Simulation summary

Task: estimate the DFT-r2SCAN result for In5PtIrLa (Imm2).
Answer: quadrupole coupling size (Ir) 95.4 MHz, highest NQR line (Ir) 48.5 MHz, field gradient Vzz (Pt) 5.02 ×10²¹ V/m² and field gradient's asymmetry (Pt) 0.21

Task: estimate the DFT-r2SCAN result for AuPd3Ti (P-1).
Answer: quadrupole coupling size (Au) 110 MHz and highest NQR line (Au) 59.6 MHz

Task: estimate the DFT-r2SCAN result for IrCaGe (Pnma).
Answer: quadrupole coupling size (Ir) 116 MHz and highest NQR line (Ir) 64.3 MHz

Q: What does DFT-r2SCAN give for GaAuTi2 (Cmmm)?
A: The quadrupole coupling size (Au) is 211 MHz and the highest NQR line (Au) is 107 MHz.

Task: estimate the DFT-r2SCAN result for Al2Ca6O (C2/m).
Answer: quadrupole coupling size (O) 0.619 MHz and highest NQR line (O) 0.185 MHz

Q: What does DFT-r2SCAN give for Zn6Au2Mn (C2/m)?
A: The quadrupole coupling size (Au) is 93.6 MHz and the highest NQR line (Au) is 49.9 MHz.

Task: estimate the DFT-r2SCAN result for HgMg2F6 (P-31m).
Answer: quadrupole coupling size (Hg) 6.99 MHz and highest NQR line (Hg) 3.49 MHz

Task: estimate the DFT-r2SCAN result for La2Au2Ga3 (C2/m).
Answer: quadrupole coupling size (Au) 131 MHz and highest NQR line (Au) 69.5 MHz

Q: What does DFT-r2SCAN give for Li2CrTiSe4 (P2/m)?
A: The quadrupole coupling size (Ti) is 24.3 MHz and the highest NQR line (Ti) is 5.19 MHz.

Q: What does DFT-r2SCAN give for Zn3AuIr2Zr3 (P-62m)?
A: The quadrupole coupling size (Ir) is 671 MHz, the highest NQR line (Ir) is 336 MHz, the field gradient Vzz (Au) is 24.0 ×10²¹ V/m², the field gradient's asymmetry (Au) is 0.00, the quadrupole coupling size (Au) is 317 MHz and the highest NQR line (Au) is 159 MHz.

Q: What does DFT-r2SCAN give for SnGaPdIrSr (P4/nmm)?
A: The quadrupole coupling size (Ir) is 93.0 MHz and the highest NQR line (Ir) is 46.5 MHz.

Task: estimate the DFT-r2SCAN result for BaIrIn5 (P4/mmm).
Answer: quadrupole coupling size (Ir) 31.4 MHz and highest NQR line (Ir) 15.7 MHz

Task: estimate the DFT-r2SCAN result for Cu4Au (I4/m).
Answer: quadrupole coupling size (Au) 39.4 MHz and highest NQR line (Au) 19.7 MHz

Q: What does DFT-r2SCAN give for GaAu6Ca2 (P-3m1)?
A: The quadrupole coupling size (Au) is 151 MHz and the highest NQR line (Au) is 78.1 MHz.

Q: What does r2SCAN+rVV10 give for OsKONCl5 (P2_1/m)?
A: The quadrupole coupling size (Os) is 573 MHz and the highest NQR line (Os) is 287 MHz.

Task: estimate the DFT-r2SCAN result for Pt3NbMg2 (P4/mmm).
Answer: quadrupole coupling size (Nb) 0.811 MHz and highest NQR line (Nb) 0.135 MHz

Task: estimate the DFT-r2SCAN result for Pd2AuSn4 (R-3m).
Answer: quadrupole coupling size (Au) 258 MHz and highest NQR line (Au) 129 MHz

Task: estimate the r2SCAN+rVV10 result for BaLaIr (P-3m1).
Answer: quadrupole coupling size (La) 9.94 MHz, highest NQR line (La) 2.13 MHz, field gradient Vzz (Ir) -16.2 ×10²¹ V/m², field gradient's asymmetry (Ir) 0.00, quadrupole coupling size (Ir) 319 MHz and highest NQR line (Ir) 160 MHz

Task: estimate the r2SCAN+rVV10 result for BiAuCa (P6_3mc).
Answer: quadrupole coupling size (Au) 71.5 MHz and highest NQR line (Au) 35.8 MHz

Task: estimate the DFT-r2SCAN result for AuPd9Mn2 (P4/mmm).
Answer: quadrupole coupling size (Au) 22.9 MHz and highest NQR line (Au) 11.4 MHz

Q: What does DFT-r2SCAN give for Ir2Bi2O7 (Fd-3m)?
A: The quadrupole coupling size (Ir) is 266 MHz and the highest NQR line (Ir) is 133 MHz.

Task: estimate the r2SCAN+rVV10 result for AuCsP2S7 (C2/c).
Answer: quadrupole coupling size (Au) 112 MHz and highest NQR line (Au) 57.4 MHz

Task: estimate the DFT-r2SCAN result for Sn2PdIrLa (P4/nmm).
Answer: quadrupole coupling size (Ir) 4.79 MHz and highest NQR line (Ir) 2.40 MHz

Q: What does DFT-r2SCAN give for Zn2Au3Sr (P6/mmm)?
A: The quadrupole coupling size (Au) is 179 MHz and the highest NQR line (Au) is 96.6 MHz.

Task: estimate the DFT-r2SCAN result for Zn8Au6Pd (R-3).
Answer: quadrupole coupling size (Au) 142 MHz and highest NQR line (Au) 79.3 MHz

Q: What does DFT-r2SCAN give for AuPdCa2 (P2_1/m)?
A: The quadrupole coupling size (Au) is 212 MHz and the highest NQR line (Au) is 111 MHz.

Task: estimate the DFT-r2SCAN result for IrNa2Rb3O6 (C2/m).
Answer: quadrupole coupling size (Ir) 126 MHz and highest NQR line (Ir) 66.8 MHz

Q: What does r2SCAN+rVV10 give for CsAuPo (Pmma)?
A: The quadrupole coupling size (Au) is 510 MHz and the highest NQR line (Au) is 266 MHz.

Q: What does DFT-r2SCAN give for ZnTi6Sb (Pm-3)?
A: The quadrupole coupling size (Zn) is 0.865 MHz, the highest NQR line (Zn) is 0.257 MHz, the field gradient Vzz (Sb) is -0.53 ×10²¹ V/m², the field gradient's asymmetry (Sb) is 0.80, the quadrupole coupling size (Sb) is 6.92 MHz and the highest NQR line (Sb) is 1.89 MHz.

Task: estimate the DFT-r2SCAN result for IrCo2Y5 (I4/mcm).
Answer: quadrupole coupling size (Ir) 379 MHz and highest NQR line (Ir) 192 MHz

Task: estimate the r2SCAN+rVV10 result for ZrAuKTe2Se (P2_1/m).
Answer: quadrupole coupling size (Au) 58.0 MHz and highest NQR line (Au) 29.0 MHz

Q: What does DFT-r2SCAN give for Zn2IrSr6 (P2_1/c)?
A: The quadrupole coupling size (Zn) is 6.68 MHz and the highest NQR line (Zn) is 1.83 MHz.